Simulation summary

According to r2SCAN+rVV10, the reaction NH3(g) → NH2* + H* (dissociative adsorption) at neighbouring atoms of two dimers in one row (bare Ge and bare Ge) on 2×1 reconstruction of the clean Si(001) surface (2.36 nm² cell) has a N-Ge distance at the transition state (a bond that the reaction forms) of 1.94 Å, a H-Ge distance at the transition state (a bond that the reaction forms) of 1.70 Å, a N-H distance at the transition state (a bond that the reaction breaks) of 1.66 Å and a lower bound on the transition state's imaginary frequency of 930 cm-1.